Computed values

r2SCAN meta-GGA gives Be$_{17}$Nb$_2$(10$\bar{1}$1) (R$\bar{3}$m) (terminated by a half-occupied layer of Be, with Be and 4 Be beneath and, on the other side, terminated by a half-occupied layer of Be, with 2 Be beneath) an average surface formation energy of 2.70 J/m² and an average isotropic surface stress (positive = tensile) of 1.8 N/m.
r2SCAN meta-GGA gives the (100) surface of Sc5Co4Ni (P4/mmm) (ending in 5 Sc over Co4Ni and, on the other side, ending in Co4Ni over 5 Sc) an average surface formation energy of 2.07 J/m² and an average isotropic surface stress (positive = tensile) of 0.7 N/m.
r2SCAN meta-GGA gives B$_6$V$_5$(001) (Cmmm) (V$_3$B$_2$-terminated, with V$_2$B$_4$ beneath and, on the other side, V$_2$B$_4$-terminated, with V$_3$B$_2$ beneath) an average surface formation energy of 4.45 J/m² and an average isotropic surface stress (positive = tensile) of 1.6 N/m.
r2SCAN meta-GGA predicts that Al$_8$ScY$_3$(0001) (R3m) (Y-terminated, with Al, Y, 3 Al and Sc beneath and, on the other side, terminated by 3 Al, with Y and Al beneath) has an average surface formation energy of 1.37 J/m² and an average isotropic surface stress (positive = tensile) of 1.3 N/m.